rhombohedral YAuO2 (No. 166) | MACE-MPA-0 (machine-learned potential) | energy of formation -2.36 eV/atom
tetragonal Hf4NbC2N3 (No. 107) | HSE (remark: doubtful: it includes the strain energy of another functional's geometry) | energy of formation -1.43 eV/atom